[DFT-HSE06] c-In2O3, Mg_In-Mo_In complex, charge +1, spin 1/2, on the In site with 6 O at a mean 2.18 Å and the In site with 6 O at a mean 2.19 Å, about C1 symmetry, nucleus: In with 6 O at 2.12 to 2.27 Å, 3.4 Å from the atom with the most spin (remark: the isotropic part lacks core polarization): ¹¹⁵In isotropic hyperfine constant = 198 MHz, anisotropic ¹¹⁵In hyperfine interaction constant b (A∥ = a + 2b) = 4.83 MHz
[r²SCAN on HSE06 geometries] zinc-blende InP in F-43m, N on P's site next to O on P's site, charge 0, spin 1/2, about Cs symmetry, nucleus: In with 4 P at 2.56 Å, 4.25 Å from the atom with the most spin, mean of 2 alike (remark: the isotropic part lacks core polarization; in a test radical the isotropic part was over 25% off the all-electron value): ¹¹⁵In isotropic hyperfine constant = 106 MHz, anisotropic ¹¹⁵In hyperfine interaction constant b (A∥ = a + 2b) = 5.65 MHz